Computed values

Ti$_{2}$V$_{3}$Fe in R$\bar{3}$m, No. 166 by DFT (PBEsol) => electronic density of states near the Fermi level (within about 0.2 eV) 0.886 states/eV per atom, arithmetic mean of the Voigt and Reuss shear moduli 64.06 GPa, isotropic Young's modulus in the Voigt–Reuss–Hill (VRH) scheme 172.3 GPa, elastic constant C$_{11}$ 259.4 GPa, elastic constant C$_{12}$ 130.9 GPa, elastic constant C$_{13}$ 155.1 GPa
Hf$_{3}$In$_{2}$ in R$\bar{3}$m, No. 166, at a pressure of 2 GPa by DFT (r2SCAN) => electronic density of states near the Fermi level (within about 0.2 eV) 0.866 states/eV per atom
TaCoNi in Cmcm, No. 63 by optB88-vdW => electronic density of states near the Fermi level (within about 0.2 eV) 0.749 states/eV per atom
PtPdSi$_{2}$ in P2$_{1}$/m, No. 11 by optB88-vdW => electronic density of states near the Fermi level (within about 0.2 eV) 0.254 states/eV per atom
Mn$_{3}$Ir$_{4}$Ga in Pmmm, No. 47, -0.8% biaxial strain parallel to (001) by hybrid DFT (HSE06) => electronic density of states near the Fermi level (within about 0.2 eV) 0.423 states/eV per atom, spin polarization around the Fermi energy 37.56 %, maximum atom-resolved spin moment 3.918 μ_B
TiMo2NiSi4 in Pm by DFT (r2SCAN) (remark: doubtful: it relaxed to a cell whose proportions differ from the given one's by over 8%) => electronic density of states near the Fermi level (within about 0.2 eV) 0.374 states/eV per atom
Co2NiAgAl4 in Pmm2, on the lattice of Co2NiCuAl4 by DFT (LDA) => electronic density of states near the Fermi level (within about 0.2 eV) 0.434 states/eV per atom
Pt$_{5}$CuP in P4/mmm, No. 123, uniaxially strained by -2.4% along [100] by WC => electronic density of states near the Fermi level (within about 0.2 eV) 0.761 states/eV per atom
WV3C2N2 in P-6m2 by DFT (PBEsol) => electronic density of states near the Fermi level (within about 0.2 eV) 0.680 states/eV per atom, spin polarization around the Fermi energy -10.72 %, maximum atom-resolved spin moment 0.322 μ_B
NiAgCu6 in P2/m, at 5 GPa by HSEsol+SOC => electronic density of states near the Fermi level (within about 0.2 eV) 0.232 states/eV per atom
Ag$_{3}$Sn$_{2}$Sb in P4/mmm, No. 123 by DFT (r2SCAN) => electronic density of states near the Fermi level (within about 0.2 eV) 0.360 states/eV per atom
IrPt$_{2}$PdSi$_{4}$ in Pm, No. 6 by DFT (PBEsol) => electronic density of states near the Fermi level (within about 0.2 eV) 0.231 states/eV per atom
HfV$_{2}$Se$_{6}$ in C2/m, No. 12 by r²SCAN+rVV10 => electronic density of states near the Fermi level (within about 0.2 eV) 0.383 states/eV per atom, spin polarization around the Fermi energy 71.72 %, maximum atom-resolved spin moment 1.395 μ_B
TiMoRu$_{2}$ in P4/mmm, No. 123, +1.6% biaxial strain parallel to (100) by DFT (r2SCAN) (remark: doubtful: the average over energy may be far from the value at the Fermi level itself, and can even change the other way) => electronic density of states near the Fermi level (within about 0.2 eV) 0.724 states/eV per atom
W$_{2}$SeTe$_{3}$ in Pm, No. 6, +2.25% biaxial strain parallel to (001) by rev-vdW-DF2 => electronic density of states near the Fermi level (within about 0.2 eV) 0.253 states/eV per atom, energy difference ΔE with respect to the unstrained lattice 11.99 meV/atom, average in-plane stress (tensile positive) 3.208 GPa
MnIr$_{2}$Al$_{3}$ in P4/mmm, No. 123, -2.4% biaxial strain parallel to (110) by DFT (PBEsol) => electronic density of states near the Fermi level (within about 0.2 eV) 0.431 states/eV per atom, spin polarization around the Fermi energy -70.54 %, maximum atom-resolved spin moment 1.451 μ_B, energy difference ΔE with respect to the unstrained lattice 20.38 meV/atom, average in-plane stress (tensile positive) -10.96 GPa